Simulation summary

| formula | space group | case | functional | E_f [eV] |
|---|---|---|---|---|
| MnAu2Al | P63/mmc, #194 | neutral Al-on-Mn antisite defect, 32-atom cell, from the pure elements | SevenNet-l3i5 (machine-learned potential) | -0.3 |